Calculated properties

We ran r2SCAN+rVV10 on a surface Zr atom (bonded to 5 O, and to C of the adsorbate; 1.0 Å below the adsorbate-free surface's top heavy atom) beside reacted CF2 (split into CF (on O and Zr) and F (on Zr)) on bare monoclinic ZrO2(-111) (coverage 0.75 per nm²) (remark: other products may be lower) and found that its shortest bond length Zr-O is 2.01 Å, its longest bond length Zr-O is 2.28 Å and its bond length Zr-C (to the adsorbate) is 2.33 Å.
We ran PBEsol on r2SCAN geometries on a Sb dopant on a Si site (Sb_Si) in Ti₅Si₃ (pentatitanium trisilicide) [P6₃/mcm, hexagonal] (rich limits set by the pure elements or spontaneous vacancies, ignoring other compounds) (remark: not checked against measurements) and found that its solution energy (Ti-rich, Sb from bulk Sb) is -1.28 eV and its solution energy (Si-rich, Sb from bulk Sb) is 0.96 eV.
When Ga on Sn's site next to Nb on Sn's site in rutile SnO2 [P42/mnm] (charge +1, spin 1/2, about Cs symmetry, nucleus: Sn with 6 O at 2.05 to 2.09 Å, 4.85 Å from the atom with the most spin, mean of 2 alike) is calculated with DD-PBE0 on HSE06 geometries, the net spin on the atom (in its Voronoi cell) is 0.000 electrons.
We ran r2SCAN ΔSCF on r2SCAN+rVV10 geometries on a Cl atom (bonded to 3 W of the surface; one of 3 alike) of reacted NbCl5 (split into Cl2Nb (on W) and 3 × Cl (on W)) on pristine tungsten (110) substrate (coverage 0.88 per nm²) (remark: its lab check passed, but had no case like this; other products may be lower) and found that its core-level Cl 2p3/2 binding energy (from the Fermi level, calibrated to one measured line) is 199.46 eV.
When Ni(100) with adsorbed CF₂ and no other surface species or termination layer (coverage 1.04 per nm², intact) is calculated with r2SCAN+rVV10 (remark: at best metastable, as a reacted form is lower in r2SCAN+rVV10), the net Bader charge on the adsorbate is -0.39 e, the work function change on adsorption is 0.17 eV and the magnitude of the adsorbate's Hirshfeld spin moment is 0.16 μB.
When an O atom (bonded to 2 Zr at 1.91 to 2.05 Å with an angle of 139°; 1.6 Å from the defect's centre; 2.6 Å into the monoclinic ZrO2(010) from the electrode's outer plane) at an O vacancy (4.2 Å into the monoclinic ZrO2(010) from the electrode's outer plane) in a stack of monoclinic ZrO₂(010) slab contacted on both sides by TiN(001), with a surplus of 5.5 O atoms nm⁻² is calculated with r2SCAN ΔSCF (remark: atoms' shifts narrowly missed their lab check; one small model of the interface), the core-level O 1s binding-energy shift (relative to the same atom without the defect) is 0.58 eV.
When vacant O site in amorphous In–Al oxide (In:Al = 2:1) (mean over sites) is calculated with HSE06 (relaxed in HSE06) (remark: a learned potential made the glass; probably too shallow; leaves out levels buried in the valence band, so may be too shallow; some of its traps are shallow in r2SCAN, and may ionise in a larger cell), the filled Kohn-Sham defect level relative to the conduction band minimum (charge 0) is -1.23 eV.
When a C atom (bonded to 3 H, and to Si of the surface) of intact adsorbed GaMe3 on beta-Si₃N₄ (10-10) (clean surface) (coverage 0.76 per nm²) is calculated with r2SCAN ΔSCF on r2SCAN+rVV10 geometries (remark: not checked against measurements; partly dissociated, with a bond stretched by over 18%; at best metastable, as a reacted form is lower; less sure, as electrons probably drifted into a level that the hole pulls down), the core-level C 1s binding-energy shift (relative to C bonded to 3 H and Ga in gaseous GaMe3) is 2.00 eV and the final-state (screening) part of the C 1s shift (relative to C bonded to 3 H and Ga in gaseous GaMe3) is -1.37 eV.
When an O vacancy near the interface of nitrided SiO2 on 4H-SiC(11-20) (0.6 Å into the amorphous SiO2 from interface 1, at a site bonded to 2 Si) is calculated with HSE06 (remark: one site in one model; one charge is only metastable; this method missed its lab check; includes rebonding), the vertical level above valence band of 4H-SiC (charge -1 to 0) is 1.77 eV, the relaxation energy after the vertical transition (charge -1 to 0) is 3.02 eV and the mass-weighted displacement ΔQ between the charge states (0/-1) is 6.7 amu^½ Å.
When a surface Al atom (bonded to 3 O, and to N of the adsorbate; 0.2 Å below the adsorbate-free surface's top heavy atom) beside intact adsorbed aniline on bare amorphous Al2O3 (coverage 0.90 per nm²) is calculated with PBEsol ΔSCF on r2SCAN+rVV10 geometries (remark: one small patch, and a learned potential made the glass), the core-level Al 2p3/2 binding-energy shift (relative to the substrate's own line) is -0.59 eV.
We ran HSE06 on a complex of a Li dopant on an Al site and a Hf dopant on an Al site (Li_Al–Hf_Al) in w-aluminum nitride (in its lowest form at each charge) (remark: not checked against measurements) and found that its relaxation volume (charge 0) is 10.4 Å³, its slope of the formation energy with tensile biaxial strain in the (001) plane (charge 0) is -315 meV/%, its slope of the formation energy with tensile strain under uniaxial stress along [100] (charge 0, minimum over orientations) is -122 meV/% and its slope of the formation energy with tensile strain under uniaxial stress along [100] (charge 0, maximum over orientations) is -101 meV/%.
We ran r2SCAN-D4/SMD//B3LYP-D4 with no outer waters and a literature proton hydration energy on the reduction of neutral [VF₅(H₂O)] to its monoanion [VF₅(H₂O)]⁻ in water (remark: the same calculation in ωB97M-V/SMD missed its lab check; the method's mean absolute error on like measurements is 0.26 V) and found that its standard reduction potential vs SHE is 1.43 V.
We ran r2SCAN+rVV10 on r2SCAN geometries on titanium interstitial in amorphous LaAlO₃ (mean over cells' lowest sites) (remark: not checked against measurements; a learned potential made the glass) and found that its transition level above valence band (+4/+3) is 2.51 eV and its transition level above valence band (+3/+2) is 3.22 eV.
When a Ta atom (in C6H18N3Ta; bonded to 3 N, and to 2 O of the surface) of the adsorbed product of the step O-H* + O-Ta(NMe2)4* → (O)2Ta(NMe2)3* + HNMe2 (earlier: Ta(NMe2)5 binds at O-H and loses NMe2 as HNMe2) on OH-terminated amorphous InGaZnO₄ (6.9 OH nm⁻²) (coverage 0.86 per nm²) is calculated with PBEsol ΔSCF on r2SCAN+rVV10 geometries (remark: not checked against measurements; one small patch, and a learned potential made the glass; the surface is metastable, as it has a lower form; the product may have lower forms; less sure for a transition metal in a compound), the core-level Ta 4f7/2 binding-energy shift (relative to Ta bonded to 5 N in gaseous Ta(NMe2)5) is 0.85 eV.
When an O atom (bonded to 1 In and 3 Ga; 3.34 Å from the defect) at interstitial H (charge +1; as a hydroxyl; nearest metals Ga at 2.4 Å, Ga at 2.5 Å, In at 2.6 Å, In at 2.6 Å and In at 2.7 Å) in amorphous In-Ga oxide (In:Ga = 1:1) is calculated with LAK on r2SCAN geometries (remark: such values missed their lab check; a learned potential made the glass), the quadrupole coupling C_Q of ¹⁷O is 1.49 MHz.
When an O atom (bonded to 3 Zn; to 4 Zn without the defect; 1.91 Å from the defect) at interstitial H (charge +1; as a hydroxyl; nearest metals Zn at 2.4 Å, Zn at 2.4 Å, Zn at 2.6 Å, In at 2.6 Å and In at 2.9 Å) in a-InZnO (In:Zn = 1:3) is calculated with r²SCAN (remark: such values missed their lab check; a learned potential made the glass; the sign means little, as η is near 1), the quadrupole coupling C_Q of ¹⁷O is 1.34 MHz and the field-gradient asymmetry η is 0.90.
We ran r2SCAN ΔSCF on r2SCAN+rVV10 geometries on a surface Ga atom (bonded to 3 O, and to Br of the adsorbate; 0.1 Å below the adsorbate-free surface's top heavy atom; Ga-O 1.76 to 1.87 Å, Ga-adsorbate Br 2.57 Å) beside reacted HBr (split into Br (on Ga) and H (on O)) on beta-Ga₂O₃ (010) (clean surface) (coverage 0.73 per nm²) (remark: its lab check passed, but had no case like this; the surface is metastable, as it has a lower form; its calibration, in a metal, may not carry over; other products may be lower) and found that its core-level Ga 2p3/2 binding energy (from the vacuum level of the adsorbate-free surface, calibrated to one measured line) is 1123.26 eV.
We ran RPBE//rev-vdW-DF2 on the reaction Ru(acac)2(CO)₂* → Ru(acac)2(CO)* + CO* on Ru(0001) precovered with 23.9 B per nm² (1.59 nm² cell, acac: acetylacetonate) (remark: the barrier may be too high, as the path starts above the reactants' lowest state; the saddle has no imaginary mode on a rigid slab; the surface itself rearranges; the search may have missed a lower arrangement of the layer) and found that its energy of the transition state relative to the gas-phase reactant is 1.26 eV and its energy of the transition state less that on the clean surface, both relative to the gas is 0.70 eV.
When the gas-phase dissociation TeCl(OSiMe3) → Te(OSiMe3) + Cl is calculated with ωB97M-V//ωB97X-D3(BJ) (remark: not checked against measurements), the bond dissociation energy at 0 K is 2.69 eV.
We ran ωB97M-V/SMD//B3LYP-D4 on TS-4 in the aqueous OH⁻ etching of SiCN, modelled as Si-N bond cleavage in the SiF₃-NHCH₃ cluster (3 further explicit waters, etchant at 1 mol/L, associative path; at this point: Si-N breaks) and found that its Si-N Wiberg bond order (bond to the leaving group) is 0.05, its intrinsic atomic orbital charge on the central Si is 2.03 e and its intrinsic atomic orbital charge on the leaving N is -0.69 e.
We ran transition-state theory on r2SCAN+rVV10 on Sn_1 on clean TaC(100) (remark: this method missed its lab check on barriers) and found that its rate per path of hopping in the easiest direction (25 °C) is 130 s⁻¹, its rate per path of hopping in the easiest direction (100 °C) is 13000 s⁻¹, its rate per path of hopping in the easiest direction (250 °C) is 2.5e+06 s⁻¹ and its rate per path of hopping in the easiest direction (400 °C) is 4.6e+07 s⁻¹.
We ran RPBE on r2SCAN geometries on dissolved Hf in MoSi₂ (molybdenum disilicide) [I4/mmm, tetragonal] (rich limits set by the pure elements or spontaneous vacancies, ignoring other compounds) (remark: the same calculation in r2SCAN missed its lab check; may not be converged with the cell's size; this route is in doubt) and found that its equilibrium activation energy of diffusion by Mo vacancies, from its most stable site (Mo-rich) is 9.28 eV and its equilibrium activation energy of diffusion by Mo vacancies, from its most stable site (Si-rich) is 7.79 eV.
We ran RPBE//rev-vdW-DF2 on the decomposition of MoF₆* to MoF₅* + F* over silicon-terminated Mo₃Si(110) with preadsorbed chlorine (7.4 atoms/nm²) (1.35 nm² cell) (remark: the layer rearranges into a higher form than its reference, and a lower one may exist; it binds differently on the clean surface; the top lies below the separated reactants or products) and found that its energy of the transition state less that on the clean surface, both relative to the gas is 0.66 eV.
We ran r2SCAN molecular dynamics on the recoil ejection of S from the surface of monolayer of MoS2, then modified (S replaced by 2 O: 2.9 per nm²) (kick along the outward normal to the S atom, which has 4 S-Mo bonds to the surface and lies 2.17 Å below the highest atom, 1.40 nm² cell at 0 K, one trajectory after a recoil of 7.75 eV) and found that its force pulling the S back (at 8.1 fs) is 4.08 eV/Å, its force pulling the S back (at 17.57 fs) is 4.42 eV/Å, its force pulling the S back (at 27.66 fs) is 2.63 eV/Å, its force pulling the S back (at 43.21 fs) is 1.22 eV/Å, its force pulling the S back (at 61.12 fs) is 0.78 eV/Å and its force pulling the S back (at 82.12 fs) is 0.31 eV/Å.